PbInRh₂ (#225) was studied in r²SCAN, where its volume per atom equals 17.6 Å^3/atom.

Within r2SCAN+rVV10, a (10-1)-oriented surface of As₁₅Te₂S₁₆Br₁₅ (#1) is found to have a γ_surf of 0.20 J/m2.

Within r²SCAN, ZnBiO₃ (#146) is found to have a bulk elastic modulus of 131 GPa.

Within r²SCAN, Cu₃Ca (#166) is found to have a shear elastic modulus of 33 GPa and a modulus of elasticity in tension of 88 GPa.

Within r²SCAN, a (001)-oriented surface of TlPd₃ (#25) is found to have a r2SCAN molecular adsorption energy of H₂O of -0.43 eV.

Pt₂NiP₆ (#147) was studied in r²SCAN, where its mass density equals 7.82 g/cm^3, its energy above the lowest-energy combination of other phases equals 23 meV/atom and its atomisation energy per atom equals 4.69 eV atom⁻¹.

Within HSE06+D3, CdLi₂SiTe₄ (#82) is found to have a calculated band gap of 2.46 eV.

Within r²SCAN, Ag₂KSbS₄ (#121) is found to have a formation energy of -0.49 eV atom⁻¹.